Compound  Space group  System  Theory  QTAIM atomic charge of N in the ground state [e]  Defect-induced change in the Bader charge on nitrogen [e]
beta-Si3N4  P63/m  As on Si's site, charge -1, atom: N with 2 Si at 1.62 Å, 1.8 Å from the defect  r2SCAN meta-GGA  -2.21  0.10